{"formula": "CdGa4As4Se(11-20) surface", "sg": "#160", "case": "CdGa4As4Se-terminated, with CdGa4As4Se beneath", "xc": "r2SCAN meta-GGA", "tensile surface stress averaged over directions [N/m]": 0.7}
{"formula": "Nb2O2(SO4)3", "sg": "#33", "case": "Cl replacing O, site 4a at 0.12 0.65 0.23", "xc": "r2SCAN with HSE06 band edges", "remark": "further charges may be stable", "transition level above valence band (+1/0) [eV]": 3.47, "transition level below conduction band (+1/0) [eV]": 1.28}
{"formula": "chalcopyrite BeSiAs2(101) surface", "case": "terminated by half a layer of As, with Be beneath, from the bulk band edges", "xc": "HSE06 hybrid DFT", "electron affinity [eV]": 3.42}
{"formula": "ZnSiSb2", "sg": "I-42d", "case": "P on Si's site", "xc": "r2SCAN+rVV10 with HSE06 band edges", "zero phonon line (hole capture at charge 0) [eV]": 0.64, "relaxation energy (hole capture at charge 0) [eV]": 0.08, "emission peak if radiative (hole capture at charge 0) [eV]": 0.57, "emission width at 300 K (hole capture at charge 0) [eV]": 0.15}
{"formula": "NiSb2F8", "sg": "C2/c", "case": "(001) surface, ending in F over F", "xc": "r2SCAN+U", "outer atoms move out from slab middle (F) [Å]": -0.51}
{"formula": "Y4N2Te3", "sg": "P21/c", "case": "(100) surface, ending in Te over Te and Y", "xc": "r2SCAN+rVV10", "filled surface states above valence top [eV]": 0.16, "tensile surface stress averaged over directions [N/m]": 1.1}
{"formula": "Co7Al12(100) surface", "sg": "#2", "case": "Co-terminated, with 2 Al beneath", "xc": "r2SCAN meta-GGA", "work function [eV]": 4.26}
{"formula": "MgSnN2", "sg": "I-42d", "case": "N vacancy, in equilibrium with the phases into which the crystal would decompose", "xc": "r2SCAN with HSE06 band edges", "formation energy with Fermi level in mid gap [eV]": 0.73}